crystal  space group  case  functional  remark  effective diffusion activation energy at 300 °C, Co-site vacancy mechanism, E_f + Em [eV]  effective diffusion activation energy at 300 °C, Si-site vacancy mechanism, E_f + Em [eV]  Ea = E_f + Em for diffusion mediated by Si antisite-vacancy pairs at 300 °C, effective value [eV]  total effective activation energy for diffusion by vacancy pairs (divacancies) at 300 °C, formation plus migration [eV]  Q_eff (300 °C, Co interstitial, formation + migration) [eV]  Q_eff (300 °C, Si interstitial, formation + migration) [eV]
CoSi2  Fm-3m  0.2 at.% excess Si  RPBE + dilute-defect thermodynamics  the same calculation in r2SCAN missed its lab check on diffusion in compounds  2.70  3.87  2.30  3.43  3.27  3.67